Simulation summary

Formula	Space group	Theory	Remark	Result
Be$_2$GeSiP$_4$	I-4, tetragonal	DFT (LDA)	-	harmonic mean of the directional hole effective masses 0.275 m₀
Be2SnSiP4	I-4	DFT-PBEsol	-	harmonic mean of the directional hole effective masses 0.258 m₀; Voigt–Reuss–Hill shear modulus 58.55 GPa; Hill Young's modulus E$_H$ 143.4 GPa; elastic stiffness coefficient c$_{11}$ 145.1 GPa; elastic stiffness coefficient c$_{12}$ 58.24 GPa
Rb$_5$AgO$_2$Te	P4/mmm, tetragonal	AM05	doubtful	harmonic mean of the directional hole effective masses 2.014 m₀
LuAu$_2$GaS$_4$	I-4, tetragonal	DFT (r2SCAN)	-	harmonic mean of the directional hole effective masses 1.630 m₀
Ga$_4$AlN$_5$	R3m, rhombohedral	rMS-RPBEl	-	harmonic mean of the directional hole effective masses 0.446 m₀
CsC$_2$N$_2$Br	R-3m, rhombohedral	hybrid DFT (HSE06)	doubtful	harmonic mean of the directional hole effective masses 4.857 m₀
Li$_2$Na$_2$ZrS$_3$Se	P1, triclinic	DFT-PBEsol	doubtful: it relaxed to a cell whose proportions differ from the given one's by over 8%	harmonic mean of the directional hole effective masses 2.003 m₀; Voigt–Reuss–Hill shear modulus 7.01 GPa; Hill Young's modulus E$_H$ 17.35 GPa; Poisson's ratio ν$_H$ in the Hill approximation 0.238; longitudinal acoustic velocity (polycrystalline average) 2.932 km/s
MgLi$_2$SiSe$_4$	I-42m, tetragonal	DFT-PBEsol	-	harmonic mean of the directional hole effective masses 1.208 m₀; Voigt–Reuss–Hill shear modulus 14.49 GPa; Hill Young's modulus E$_H$ 38.52 GPa; elastic stiffness coefficient c$_{11}$ 55.15 GPa; elastic stiffness coefficient c$_{12}$ 37.03 GPa
Ge4SSe2Te	C2/m	DFT (r2SCAN)	doubtful: the gap is so narrow that the bands may be inverted	harmonic mean of the directional hole effective masses 0.032 m₀
CsMgAgSe2	Cmme	DFT (r2SCAN)	-	harmonic mean of the directional hole effective masses 0.792 m₀
Li2TaNbO6	Amm2	AM05	-	harmonic mean of the directional hole effective masses 3.230 m₀
LiAgAl$_2$S$_4$	I-42m, tetragonal	DFT (r2SCAN)	doubtful	harmonic mean of the directional hole effective masses 1.337 m₀